First-principles data

compound & case & functional & remark & shortest bond length Hf-O [Å] & longest bond length Hf-O [Å] & bond length Hf-N (to the adsorbate) [Å] \\
\hline
(-111) face of monoclinic-phase HfO$_{2}$ hydroxylated to 2.3 terminal and 2.3 bridging OH nm⁻² with 2.3 coadsorbed H$_{2}$O nm⁻² & surface Hf atom (bonded to 6 O, and to N of the adsorbate; 1.9 Å below the adsorbate-free surface's top heavy atom) beside the adsorbed product of the step O-H* + SiH(NMe2)3 → O-SiH(NMe2)2* + HNMe2, adsorbed at a surface density of 0.76 × 10¹⁴ per cm² & r2SCAN+rVV10 & the product may have lower forms & 2.07 & 2.19 & 2.45 \\